Compound; Symmetry; Case; Method; Mean density of states in a window of roughly ±0.2 eV centred on EF [states/eV per atom]
TaNbS₄; P-6m2; -; rev-vdW-DF2; 0.854
PdCu₂Al₃; P4/mmm; (001) biaxial strain, ε = +0.8%; HSE; 0.178